First-principles data

Calculations on interstitial N in β-Ga2O3 in C2/m (charge +2, spin 1/2, about C1 symmetry, nucleus: Ga with 6 O at 1.91 to 2.17 Å, 3.28 Å from the atom with the most spin) with r2SCAN on HSE06 geometries yield a quadrupole coupling eQVzz/h of ⁶⁹Ga of 23.5 MHz and a net spin on the atom (in its Voronoi cell) of 0.007 electrons.

Calculations on a Mg(Ga) center in gallium nitride GaN (charge 0, spin 1/2, about C1 symmetry, nucleus: Ga with 4 N at 1.94 to 1.95 Å, 4.85 Å from the atom with the most spin) with hybrid DFT (HSE06) (remark: may not be the lowest state of this charge; the cell is far too small for this state) yield a quadrupole coupling eQVzz/h of ⁶⁹Ga of 2.37 MHz, a field-gradient asymmetry η of 0.64, a net spin on the atom (in its Voronoi cell) of -0.001 electrons, a net s spin on the atom (in its PAW sphere) of -0.001 electrons, a net p spin on the atom (in its PAW sphere) of -0.001 electrons and a net d spin on the atom (in its PAW sphere) of 0.002 electrons.